Simulation summary

We ran HSE06 on interstitial H near the interface of nitrided SiO2 on 4H-SiC(11-20) (3.8 Å into the 4H-SiC from interface 2, bonded to 1 C + 1 Si at charge +1, bonded to 3 Si at charge -1) (remark: one site in one model; a metastable level; this method missed its lab check) and found that its (0/-1) charge transition level above the VBM of amorphous SiO2 is 3.76 eV and its separation between the amorphous SiO2 conduction-band edge and the 0/-1 trap level, EC − Et is 3.71 eV.

We ran HSE06 on Y on Hf's site near the interface of monoclinic HfO2(001) on amorphous SiO2 (0.9 Å into the monoclinic HfO2 from interface 2, at a site bonded to 7 O) (remark: one site in one model; a metastable level; this method missed its lab check) and found that its (0/-1) charge transition level above the VBM of amorphous SiO2 is 2.06 eV and its separation between the amorphous SiO2 conduction-band edge and the 0/-1 trap level, EC − Et is 5.41 eV.